Simulation summary

Crystal; Symmetry; Case; Method; Remark; Result; experiment
ordered Zr0.5Ti0.5O2 (100) surface; Pmn2_1; 7.8 Å film; HSE03; -; ionization potential 8.3 eV; -
α-cristobalite SiO2; P43212; (001) surface, 8.8 Å film; DFT-PBE; -; ionization potential 8.1 eV; SiO2 (amorphous): ionisation energy = 9.4 eV
NbReSi; P31m; point defect V_Si× (9-fold site), 27-atom cell, from the pure elements; LAK; doubtful: it includes the strain energy of another functional's geometry; formation energy 1.7 eV; -
CrB4; Pnnm; (010) surface, 8.2 Å film; DFT-r2SCAN; -; "⟨dNN⟩ 1.759 Å; distance between the top and bottom atomic planes of the slab 7.338 Å; min. internuclear distance 1.614 Å"; -
In3Ga3As5P; Cm; -; MACE-MPA-0 (machine-learned potential); -; ΔEf -0.3 eV per atom; -
cuprite copper(I) oxide (111) surface; -; 5.0 Å film; CHGNet 0.3.0 (machine-learned potential); -; surface energy per unit area 0.5 J m⁻²; -
ordered In0.5Ga0.5Te0.75Se0.25; -; atomically thin sheet; DFT (LDA); doubtful: it includes the strain energy of another functional's geometry; ΔEf -0.3 eV per atom; -
ordered Cd0.25Zn0.75O; P3m1; point defect N_O (site 1 of 4), 25% N; PBEsol+D3(BJ); doubtful; "total magnetization of the cell 0.263 μB; max. atomic spin moment ms 0.174 μB"; -